First-principles data

ordered SbTeSe0.75S0.25 (P1) was studied in PBEsol, where its a-axis length equals 7.282 Å, its unit-cell parameter b equals 7.589 Å, its unit-cell parameter c equals 7.820 Å, its ρ_calc equals 6.068 g/cm^3, its mean nearest-neighbor separation equals 2.647 Å and its smallest first-neighbour distance of selenium equals 2.588 Å. Within EAM (force field), ZrPt5Co2 (I4/mmm) is found to have an elastic stiffness coefficient c44 of 49.09 GPa, a Poisson's ratio from the Hill-averaged bulk and shear moduli of 0.402, a polycrystalline longitudinal sound velocity of 3.957 km/s, an isotropic aggregate V_S of 1.605 km/s and a Debye temperature Θ_D from the average sound velocity of 219.7 K. the plutonium germanide PuGe3 (Pm-3m) was studied in r2SCAN (remark: not the ground state), where its formation energy from the elements equals -0.40 eV atom⁻¹. MnTiCl6 (R-3) (+1.12% shear strain between [11-20] and [0001]) was studied in r2SCAN, where its highest spin magnetic moment among all atomic sites equals 4.475 Bohr magnetons, its E_strained − E_unstrained equals 0.231 meV/atom and its stress in shear equals 0.297 GPa. Ca3Co3PbSn2 intermetallic (Imm2) was studied in PBE, where its volume equals 21.6 Å³/atom. Within LDA, the lead zinc selenide PbZnSe2 (I-42d) is found to have a calculated minimum direct band gap of 1.117 eV. CaMnAlIn2 intermetallic (P4/mmm) (on the lattice of BaMnAlIn2) was studied in HSE06 (remark: doubtful), where its net magnetization equals 0.45 μB per atom. MoPt3 (I4/mmm) was studied in AM05 (remark: doubtful: it includes the strain energy of another functional's geometry), where its formation energy from the elements equals -0.29 eV atom⁻¹. Within r2SCAN, Sr2GeO4 (I4/mmm) is found to have a volume of 13.0 Å³/atom. the lithium titanium iridium silicide LiTiIrSi (F-43m) was studied in SCAN+rVV10, where its hole effective mass m_h* harmonically averaged over directions equals 0.779 m_e. Pd5Ag2Sb (I4/mmm) was studied in HSE06, where its calculated energy band gap equals 0.00 eV. C3H12GaN (R3m) was studied in HSEsol, where its calculated minimum direct band gap equals 6.835 eV. the tungsten titanium iridium oxide WTi2IrO8 (Cmm2) (-0.75% uniaxial strain along [001]) was studied in r2SCAN, where its a-axis length equals 6.641 Å, its unit-cell parameter b equals 6.678 Å, its unit-cell parameter c equals 5.844 Å, its ρ_calc equals 7.686 g/cm^3, its mean nearest-neighbor separation equals 1.942 Å and its smallest first-neighbour distance of titanium equals 1.884 Å. the gold tin antimonide Au2SnSb (P4/mmm) (-0.8% uniaxial strain along [110]) was studied in PBEsol, where its N(E) within ~0.2 eV of E_F equals 0.434 states/eV per atom, its average Fermi velocity equals 11.64 10⁵ m/s, its E_strained − E_unstrained equals 0.850 meV/atom and its uniaxial normal stress (compression negative) equals -1.520 GPa. Ag3In (I4/mmm) was studied in mBEEF, where its N(E) within ~0.2 eV of E_F equals 0.280 states/eV per atom and its average Fermi velocity equals 13.32 10⁵ m/s. the zirconium sulfide ZrS3 (P21/m) (+6.75% shear strain between [001] and [010]) was studied in rev-vdW-DF2, where its electron effective mass m* equals 0.73 m_e.